First-principles data

| crystal | space group | method | result |
|---|---|---|---|
| orthorhombic Ba3In2MoO9 | Immm, #71 | r2SCAN shifted to the HSE06 gap | direct absorption onset at α = 1 μm⁻¹ 3.45 eV; calculated blueshift of the absorption onset from the bandgap 0.50 eV; direct absorption onset at α = 10 μm⁻¹ 3.84 eV; linear absorption coefficient (direct transitions, 589 nm) 0.00 per μm; ideal solar conversion efficiency of a 0.5 micron thick PV cell without phonon-assisted absorption 2.1 % |
| tetragonal Mn2TaAl | P4/mmm, #123 | DFT-r2SCAN | saturation magnetic polarisation Js 0.92 T; spin polarization ratio at the Fermi level 8 % |
| monoclinic Ti4Ir2In5 | P2/m, #10 | DFT-r2SCAN | plasma energy 1.96 eV; rms electron group velocity at EF 2.81 ×10⁵ m/s; product of resistivity and mean free path 40.6 ×10⁻¹⁶ Ω m²; lowest plasma frequency ωp 1.48 eV; max. plasma freq. 2.20 eV; ρ × λ (best axis) 31.0 ×10⁻¹⁶ Ω m² |
| TaPtGe | Pnma | DFT-r2SCAN | Ta 5d electron count per atom (filled states) 4.1; centroid of the occupied Ta 5d PDOS (EF = 0) -2.82 eV; Pt 5d electron count per atom (filled states) 8.9; centroid of the occupied Pt 5d PDOS (EF = 0) -4.65 eV; Ge 4s electron count per atom (filled states) 1.3; centroid of the occupied Ge 4s PDOS (EF = 0) -10.61 eV |
| rhombohedral Hf2Ta5Fe6 | R-3m, #166 | DFT-r2SCAN | V/N 15.2 Å3/atom |
| rhombohedral Y2Sc | R3m, #160 | DFT-r2SCAN | ⟨q_Bader⟩(Y) 0.15 e |
| hexagonal ScInS2 | P63/mmc, #194 | DFT-r2SCAN | n-type DOS effective mass 0.85 m_e; effective conduction band density of states (300 K) 2e+19 cm⁻³; energy offset of the second conduction band from the first 0.37 eV; valence-band hole effective mass 0.32 m_e; mh* (DOS) 0.41 m_e; effective DOS Nv (T = 300 K) 6.5e+18 cm⁻³ |
| tetragonal Cr2Rh9Pd | P4/mmm, #123 | DFT-r2SCAN | chromium site moment 2.64 μ_B; palladium site moment -0.24 μ_B |